DFT results

Bi4Ge3O12 [I-43d]; DFT (r2SCAN); shear modulus 45.3 GPa; elastic modulus 108 GPa; lateral contraction ratio ν 0.19; density ρ 7.06 g/cm³; bulk modulus under hydrostatic loading 57.4 GPa; elastic anisotropy index Aᵁ 0.01 [lab value: density = 7.13 g/cm³ (298 K)]
LaRuAl11 [C2/m]; DFT (r2SCAN); shear modulus 52.6 GPa; elastic modulus 134 GPa; lateral contraction ratio ν 0.27; density ρ 4.01 g/cm³; bulk modulus under hydrostatic loading 95.1 GPa; elastic anisotropy index Aᵁ 0.43
CoC6N6H3 [P-31m]; DFT (r2SCAN); shear modulus 26.6 GPa; elastic modulus 68.6 GPa; lateral contraction ratio ν 0.29; density ρ 1.82 g/cm³; bulk modulus under hydrostatic loading 39.9 GPa; elastic anisotropy index Aᵁ 20
Co$_7$NiP$_4$ [#6]; DFT (r2SCAN); shear modulus 96.5 GPa; elastic modulus 252 GPa; lateral contraction ratio ν 0.30; density ρ 7.75 g/cm³; bulk modulus under hydrostatic loading 209 GPa; elastic anisotropy index Aᵁ 0.21
YScCF$_2$ [#156]; DFT (r2SCAN); shear modulus 71.5 GPa; elastic modulus 180 GPa; lateral contraction ratio ν 0.26; density ρ 4.59 g/cm³; bulk modulus under hydrostatic loading 122 GPa; elastic anisotropy index Aᵁ 0.84
Ba4LaIr3O12 [C2/m]; DFT (r2SCAN); shear modulus 34.4 GPa; elastic modulus 93.5 GPa; lateral contraction ratio ν 0.36; density ρ 7.89 g/cm³; bulk modulus under hydrostatic loading 110 GPa; elastic anisotropy index Aᵁ 0.81
Y$_5$CTe$_4$ [#79]; r2SCAN+rVV10; shear modulus 32.5 GPa; elastic modulus 83.3 GPa; lateral contraction ratio ν 0.28; density ρ 6.03 g/cm³; bulk modulus under hydrostatic loading 63.2 GPa; elastic anisotropy index Aᵁ 0.45
Bi$_2$SnS$_4$ [#166]; r2SCAN+rVV10; shear modulus 23.1 GPa; elastic modulus 57.9 GPa; lateral contraction ratio ν 0.25; density ρ 6.16 g/cm³; bulk modulus under hydrostatic loading 35.6 GPa; elastic anisotropy index Aᵁ 1.5